Simulation summary

At the harmonic transition-state theory on RPBE//rev-vdW-DF2 level, SiClI<sub>2</sub>_ads → SiClI_ads + I_ads on silicon-terminated NiSi<sub>2</sub>(111) shows a log10 of the forward rate coefficient in s⁻¹ at 200 °C of 7.0, a log10 of the forward rate coefficient in s⁻¹ at 300 °C of 8.0, a log10 of the forward rate coefficient in s⁻¹ at 400 °C of 8.7 and a log10 of the reverse rate constant in s⁻¹ at 300 °C, per site at unit coverages of 6.3. According to harmonic transition-state theory on RPBE//rev-vdW-DF2, the reaction RuCp2* → Ru(cyclo[CCHCHCHCH])(Cp)* + H* on Ru(10-11) (remark: the reactant is unbound in this method, so this means little) has a log10 of the forward rate coefficient in s⁻¹ at 200 °C of 8.9, a log10 of the forward rate coefficient in s⁻¹ at 300 °C of 9.6 and a log10 of the forward rate coefficient in s⁻¹ at 400 °C of 10.1.